DFT results

With r2SCAN+rVV10 and r2SCAN, we obtain for orthorhombic barium trisulfide in #18 an electron Frohlich coupling of 1.93, an electron polaron binding of 38 meV, an electron polaron mass of 0.69 m_e and a mean longitudinal polar phonon of 19 meV.
With r2SCAN, we obtain for rhombohedral Cd$_{2}$HgO$_{3}$ in #166 an electron Frohlich coupling of 0.691, an electron polaron binding of 34 meV, an electron polaron mass of 0.22 m_e and a mean longitudinal polar phonon of 49 meV.
With r2SCAN, we obtain for cubic Ir$_{2}$ZnS$_{4}$ in #227 an electron Frohlich coupling of 0.147, an electron polaron binding of 3.3 meV, an electron polaron mass of 0.43 m_e, a hole Frohlich coupling of 0.283, a hole polaron binding of 6.5 meV and a hole polaron mass of 1.4 m_e.
Calculations on orthorhombic Zn$_{2}$BaSi$_{2}$O$_{7}$ in #63 with r2SCAN yield an electron Frohlich coupling of 2.86, an electron polaron binding of 136 meV, an electron polaron mass of 0.76 m_e, a hole Frohlich coupling of 7.81 and a mean longitudinal polar phonon of 46 meV.